Computed values

Within r2SCAN+SOC, a (010) slab of Mg2Pt3Pd8 in #2 (17.7 Å film) is found to have a mean density of states in a window of roughly ±0.2 eV centred on EF of 1.151 states/eV per atom.
Within r2SCAN, a (101) slab of V5W4Cr in #123 (11.8 Å film) is found to have a mean density of states in a window of roughly ±0.2 eV centred on EF of 0.854 states/eV per atom.
The (010) surface of Au3Ge2 in P-1 (15.8 Å film) was studied in PBEsol (remark: doubtful), where its mean density of states in a window of roughly ±0.2 eV centred on EF equals 0.407 states/eV per atom.
Within PBEsol, a (100) slab of Ca2Pt2Sn in #71 (4.4 Å film) is found to have a mean density of states in a window of roughly ±0.2 eV centred on EF of 0.792 states/eV per atom.
anti-rutile dititanium nitride was studied in HSE06, where its mean density of states in a window of roughly ±0.2 eV centred on EF equals 0.356 states/eV per atom.
Within PBEsol, a (110) slab of Pb2CdSnTe4 in #99 (15.8 Å film) is found to have a mean density of states in a window of roughly ±0.2 eV centred on EF of 0.107 states/eV per atom.
Within HSE06, a (101) slab of Mg2Y3 in #123 (10.9 Å film) is found to have a mean density of states in a window of roughly ±0.2 eV centred on EF of 0.989 states/eV per atom.
A (001) slab of V6W5Mo in #71 (19.3 Å film) was studied in r2SCAN, where its mean density of states in a window of roughly ±0.2 eV centred on EF equals 0.856 states/eV per atom.
The (010) surface of Au3Sb2 in Ibam (17.0 Å film) was studied in LDA, where its mean density of states in a window of roughly ±0.2 eV centred on EF equals 0.422 states/eV per atom.
Within LDA, a (001)-oriented film of BaRhIn2 (about 8 Å thick, with Al for the outermost In) is found to have a mean density of states in a window of roughly ±0.2 eV centred on EF of 0.414 states/eV per atom.
A (010)-oriented film of InPd4Sb3 (about 11 Å thick (on the ordered crystal's own axes)) was studied in PBEsol (remark: doubtful: the cells may differ in a second way, such as a distortion that only some of them made, so their differences needn't come from the stated change), where its mean density of states in a window of roughly ±0.2 eV centred on EF equals 0.658 states/eV per atom.
Within r2SCAN+rVV10+SOC, a 2D sheet of ordered ZrS0.5Se0.5Te in #6 (1 layer) is found to have a mean density of states in a window of roughly ±0.2 eV centred on EF of 0.151 states/eV per atom.
The (110) surface of Ti2MoPd in Fm-3m (11.0 Å film) was studied in EV93, where its mean density of states in a window of roughly ±0.2 eV centred on EF equals 0.766 states/eV per atom.
The (10-11) surface of MgZr2 in C2/m (13.7 Å film) was studied in r2SCAN, where its mean density of states in a window of roughly ±0.2 eV centred on EF equals 0.837 states/eV per atom.
Sc4ZrRh5 in #123 was studied in PBEsol (remark: doubtful), where its mean density of states in a window of roughly ±0.2 eV centred on EF equals 0.484 states/eV per atom.
A (100) slab of CaMgBi in #139 (6.8 Å film) was studied in PBEsol (remark: doubtful), where its mean density of states in a window of roughly ±0.2 eV centred on EF equals 0.458 states/eV per atom.
Within r2SCAN, a (100) slab of ZrTaSi in #129 (9.5 Å film) is found to have a mean density of states in a window of roughly ±0.2 eV centred on EF of 0.805 states/eV per atom.
A (001)-oriented film of MgIn8 (about 10 Å thick, with Ga for the outermost In) was studied in HSE06 (remark: doubtful), where its mean density of states in a window of roughly ±0.2 eV centred on EF equals 0.239 states/eV per atom.
The (010) surface of La3RuTe in C2/m (8.6 Å film) was studied in PBEsol, where its mean density of states in a window of roughly ±0.2 eV centred on EF equals 0.762 states/eV per atom.
A (110) film of PtZnIn (about 11 Å thick, with Ga for the outermost In) was studied in HISS (remark: doubtful), where its mean density of states in a window of roughly ±0.2 eV centred on EF equals 0.378 states/eV per atom.
A (10-10) film of Mg2Ir3Sb (about 8 Å thick (on the ordered crystal's own axes)) was studied in PBEsol, where its mean density of states in a window of roughly ±0.2 eV centred on EF equals 0.663 states/eV per atom.
Ti2PBi in #194 was studied in PBEsol, where its mean density of states in a window of roughly ±0.2 eV centred on EF equals 0.437 states/eV per atom, its arithmetic mean of the Voigt and Reuss shear moduli equals 64.95 GPa, its Young's modulus E in the Hill approximation equals 163.8 GPa, its elastic tensor component C11 equals 175.3 GPa, its elastic tensor component C12 equals 79.39 GPa and its elastic tensor component C13 equals 85.57 GPa.
La3RhAl3Ge2 in P-62m was studied in HISS, where its mean density of states in a window of roughly ±0.2 eV centred on EF equals 0.210 states/eV per atom.
YAu in #63 was studied in TM, where its mean density of states in a window of roughly ±0.2 eV centred on EF equals 0.776 states/eV per atom and its mean magnitude of the group velocity on the Fermi surface equals 3.624 10⁵ m/s.